Calculated properties

When rhombohedral Ca₂Mg₁₅Ag₂ (space group R3̄m, No. 166) is calculated with r²SCAN, the total magnetic moment per atom is 0.00 μB/atom.

We ran r²SCAN on NaPd2Te3 (space group P-3m1) and found that its total magnetic moment per atom is 0.00 μB/atom.

We ran r2SCAN+U+rVV10 on Fe(OH)2 (space group P-3m1) and found that its total magnetic moment per atom is 0.00 μB/atom.

We ran r2SCANh on La3B2N4 (space group Immm) and found that its total magnetic moment per atom is 0.00 μB/atom.

When tetragonal ZnBeCl₄ (space group I4̄, No. 82) is calculated with GGA-PBE, the total magnetic moment per atom is 0.00 μB/atom.

We ran r2SCANh on tetragonal PbThO₃ (space group P4/nmm, No. 129) and found that its total magnetic moment per atom is 0.00 μB/atom.

We ran r²SCAN on hexagonal Ni₂Au₇P (space group P6₃/mmc, No. 194) and found that its total magnetic moment per atom is 0.00 μB/atom.

When Ca2CrNbO6 (space group P21/c) is calculated with r2SCAN+U, the total magnetic moment per atom is 0.00 μB/atom.

We ran r²SCAN on CsPH2 (space group Cmcm) and found that its total magnetic moment per atom is 0.00 μB/atom.

When hexagonal ZrFe₆Sn₆ (space group P6/mmm, No. 191) is calculated with r2SCAN+rVV10, the total magnetic moment per atom is 0.00 μB/atom.

When tetragonal YNi₂Zn₂ (space group I4/mmm, No. 139) is calculated with r²SCAN, the total magnetic moment per atom is 0.00 μB/atom.

When cubic Ca₂PdAu (space group Fm3̄m, No. 225) is calculated with GGA-PBE, the total magnetic moment per atom is 0.00 μB/atom.

When cubic SrMg (space group Pm3̄m, No. 221) is calculated with GGA-PBE, the total magnetic moment per atom is 0.00 μB/atom.

We ran r2SCAN+rVV10 on Rb2SiS3 (space group C2/m) and found that its total magnetic moment per atom is 0.00 μB/atom.

When orthorhombic BaY₂S₄ (space group Pnma, No. 62) is calculated with HSE, the total magnetic moment per atom is 0.00 μB/atom.

We ran r2SCAN+U on MnVO3F (space group Cc) and found that its total magnetic moment per atom is 0.83 μB/atom.

When rhombohedral AgSbF₆ (space group R3̄, No. 148) is calculated with r2SCAN+rVV10, the total magnetic moment per atom is 0.00 μB/atom.

When rutile-type ZrO₂ is calculated with GGA-PBE, the total magnetic moment per atom is 0.00 μB/atom.

We ran r²SCAN on MgMn5As4 (space group Cm) and found that its total magnetic moment per atom is 0.00 μB/atom.

When monoclinic Rb₂Ti₂O₅ (space group C2/c, No. 15) is calculated with r2SCAN+U, the total magnetic moment per atom is 0.00 μB/atom.

When Co3Sb2O6 (space group I-43m) is calculated with r2SCAN+U, the total magnetic moment per atom is 0.00 μB/atom.

We ran HSEsol on trigonal RbAu₃Se₂ (space group P3̄m1, No. 164) and found that its total magnetic moment per atom is 0.00 μB/atom.

We ran GGA-PBEsol on orthorhombic Ca₄LaSbTe₄ (space group Immm, No. 71) and found that its total magnetic moment per atom is 0.00 μB/atom.

We ran r²SCAN on orthorhombic Li₃LuIn₂Pb₂ (space group Pmmm, No. 47) and found that its total magnetic moment per atom is 0.00 μB/atom.

When tetragonal KMgScF₆ (space group P4mm, No. 99) is calculated with r²SCAN, the total magnetic moment per atom is 0.00 μB/atom.

When monoclinic NiAsP (space group Cc, No. 9) is calculated with GGA-PBE, the total magnetic moment per atom is 0.00 μB/atom.

We ran r2SCAN+U on monoclinic MoSeO₅ (space group Cm, No. 8) and found that its total magnetic moment per atom is 0.00 μB/atom.

We ran r²SCAN on LiLaSiO4 (space group Pna21) and found that its total magnetic moment per atom is 0.00 μB/atom.

When monoclinic RbCuH₂ (space group C2/c, No. 15) is calculated with r²SCAN, the total magnetic moment per atom is 0.00 μB/atom.

We ran r2SCAN+rVV10 on cubic K₂NaSb (space group F4̄3m, No. 216) and found that its total magnetic moment per atom is 0.00 μB/atom.

When Ta5WTe2 (space group Pmma) is calculated with r2SCAN+rVV10, the total magnetic moment per atom is 0.00 μB/atom.

We ran r2SCAN+rVV10 on Sc2(SeO3)3 (space group P63/m) and found that its total magnetic moment per atom is 0.00 μB/atom.